First-principles data

Within LAK + Landauer transport, interstitial N at the asymmetric 52.2° grain boundary (3 -4 0)/(2 -11 10) (Σ75) in fcc Cu (site ranked 12 of 90 from the most stable by a learned potential, 1.04 solute atoms per nm²) (remark: the same calculation in r2SCAN missed its lab check on pure metals' clean boundaries) is found to have an additional specific resistance due to the solute of 0.149 fΩ m², a specific resistance of 0.350 fΩ m², an electron reflection coefficient R (mean) of 29.0 % and a ballistic Landauer conductance per unit area of 0.8279 ×10¹⁵ S/m².
P-doped Σ5 (210)[001] symmetric tilt grain boundary in fcc Ir (Ir-site substitution, solute areal density 3.03 nm⁻²) was studied in PBEsol + spin-orbit coupling + Landauer transport (remark: the same calculation in r2SCAN missed its lab check on pure metals' clean boundaries; may not be converged), where its additional specific resistance due to the solute equals 0.221 fΩ m², its specific resistance equals 0.718 fΩ m², its electron reflection coefficient R (mean) equals 58.4 % and its ballistic Landauer conductance per unit area equals 0.8140 ×10¹⁵ S/m².
bcc Mo asymmetric Σ27 35.4° (1 $\bar{4}$ 1)/($\bar{1}$1 $\bar{4}$ 5) grain boundary with interstitial C (number 28 of 67 candidate sites, most stable first, ranked by a machine-learned force field, solute areal density 0.79 nm⁻²) was studied in LAK + Landauer transport (remark: the same calculation in r2SCAN missed its lab check on pure metals' clean boundaries), where its additional specific resistance due to the solute equals 0.015 fΩ m², its specific resistance equals 1.01 fΩ m², its mean electron reflectance with the (1 $\bar{4}$ 1) grain as the incident side equals 54.7 %, its mean electron reflectance with the ($\bar{1}$1 $\bar{4}$ 5) grain as the incident side equals 53.9 % and its ballistic Landauer conductance per unit area equals 0.5370 ×10¹⁵ S/m².
Within r2SCAN + Landauer transport, zinc substituted on the Al sublattice at the symmetric (101)[010] tilt grain boundary in θ-CuAl$_{2}$ (solute coverage of 1.08 nm⁻²) (remark: this method missed its lab check on pure metals' clean boundaries; a lower structure of the clean boundary exists; may not be converged) is found to have an additional specific resistance due to the solute of -0.015 fΩ m², a specific resistance of 0.654 fΩ m², an electron reflection coefficient R (mean) of 39.0 % and a ballistic Landauer conductance per unit area of 0.5960 ×10¹⁵ S/m².
W at the (10-12)[1-210] symmetric tilt grain boundary in hcp Ru (substituting for Ru, 5.84 solute atoms per nm²) was studied in PBEsol + Landauer transport (remark: the same calculation in r2SCAN missed its lab check on pure metals' clean boundaries; may not be converged), where its additional specific resistance due to the solute equals 0.004 fΩ m², its specific resistance equals 0.548 fΩ m², its electron reflection coefficient R (mean) equals 48.7 % and its ballistic Landauer conductance per unit area equals 0.8888 ×10¹⁵ S/m².
Within r2SCAN + Landauer transport, interstitial B at the Σ3 (112)[1-10] symmetric tilt grain boundary in CsCl-type NiAl (2.49 solute atoms per nm²) (remark: this method missed its lab check on pure metals' clean boundaries; may not be converged) is found to have an additional specific resistance due to the solute of 0.163 fΩ m², a specific resistance of 0.454 fΩ m², an electron reflection coefficient R (mean) of 32.2 % and a ballistic Landauer conductance per unit area of 0.7097 ×10¹⁵ S/m².
N at the asymmetric 35.4° grain boundary (1 -4 1)/(-11 -4 5) (Σ27) in L12 Al3Sc (lowest-energy configuration found, 1.88 solute atoms/nm²) was studied in PBEsol + Landauer transport (remark: the same calculation in r2SCAN missed its lab check on pure metals' clean boundaries; the solute changed the boundary's structure; a lower structure may exist), where its additional specific resistance due to the solute equals 0.111 fΩ m², its specific resistance equals 1.85 fΩ m², its mean electron reflectance with the (1 $\bar{4}$ 1) grain as the incident side equals 52.0 %, its mean electron reflectance with the ($\bar{1}$1 $\bar{4}$ 5) grain as the incident side equals 51.0 % and its ballistic Landauer conductance per unit area equals 0.2779 ×10¹⁵ S/m².
Within LAK + Landauer transport, Σ11 (113)[1$\bar{1}$0] symmetric tilt grain boundary of CaF2-structured CoSi$_{2}$ with substitutional Sn on Co sites (solute coverage of 2.13 nm⁻²) (remark: the same calculation in r2SCAN missed its lab check on pure metals' clean boundaries; may not be converged) is found to have an additional specific resistance due to the solute of 0.57 fΩ m², a specific resistance of 2.63 fΩ m², an electron reflection coefficient R (mean) of 67.7 % and a ballistic Landauer conductance per unit area of 0.2572 ×10¹⁵ S/m².
Within LAK + Landauer transport, S at the Σ7(321)[$\bar{1}$11] symmetric tilt GB in fcc Rh (Rh-site substitution, solute areal density 1.23 nm⁻²) (remark: the same calculation in r2SCAN missed its lab check on pure metals' clean boundaries; may not be converged) is found to have an additional specific resistance due to the solute of 0.008 fΩ m², a specific resistance of 0.503 fΩ m², an electron reflection coefficient R (mean) of 53.9 % and a ballistic Landauer conductance per unit area of 1.072 ×10¹⁵ S/m².
Within r2SCAN + Landauer transport, a symmetric Σ5 [001] tilt grain boundary on the (310) plane of CsCl-type RuAl containing Cl in place of Al (solute coverage of 1.18 nm⁻²) (remark: this method missed its lab check on pure metals' clean boundaries; may not be converged) is found to have an additional specific resistance due to the solute of 0.050 fΩ m², a specific resistance of 2.43 fΩ m², an electron reflection coefficient R (mean) of 76.1 % and a ballistic Landauer conductance per unit area of 0.3129 ×10¹⁵ S/m².
oxygen at a coherent Σ3 (111)[1$\bar{1}$0] twin boundary in face-centered cubic aluminum (interstitial solute, N/A = 7.24 nm⁻²) was studied in r2SCAN + Landauer transport (remark: this method missed its lab check on pure metals' clean boundaries; the solute hardly binds there; the solute's site lies off the boundary plane; may not be converged), where its additional specific resistance due to the solute equals 0.681 fΩ m², its specific resistance equals 0.817 fΩ m², its electron reflection coefficient R (mean) equals 53.3 % and its ballistic Landauer conductance per unit area equals 0.6522 ×10¹⁵ S/m².
Within PBEsol + Landauer transport, Si-for-Ti substitution at the (011) twin boundary of C54-TiSi$_{2}$ (3.53 solute atoms per square nanometre, a-axis shortest, c-axis longest) (remark: the same calculation in r2SCAN missed its lab check on pure metals' clean boundaries; may not be converged) is found to have an additional specific resistance due to the solute of 0.831 fΩ m², a specific resistance of 1.61 fΩ m², an electron reflection coefficient R (mean) of 49.7 % and a ballistic Landauer conductance per unit area of 0.3077 ×10¹⁵ S/m².